Simulation summary

| Formula | Space group | System | Theory | Result |
|---|---|---|---|---|
| AuBSe2 | I-42d | - | DD-r2SCANH | calculated band-gap energy 1.49 eV |
| orthorhombic Ag6Au2P | No. 71 | - | HSE06 | calculated band-gap energy 0.00 eV |
| FePdB2 | Imma | spins alternating (100) planes | PBEsol | magnetic moment per atom 0.00 μB/atom |
| cubic IrSr2 | No. 225 | - | PBEsol | heat of formation -0.02 eV/atom |